{"formula": "Ir2RhCoAl4", "sg": "P4/mmm", "xc": "RPBE", "electronic density of states near the Fermi level (within about 0.2 eV) [states/eV per atom]": 0.225, "electron spin polarization in an energy window around E_F [%]": 38.95, "max. atomic spin moment m_s [μ_B]": 0.604}
{"formula": "hexagonal Ag2CuNbO4", "sg": "#187", "xc": "GGA-PBEsol", "remark": "doubtful", "electronic density of states near the Fermi level (within about 0.2 eV) [states/eV per atom]": 0.285}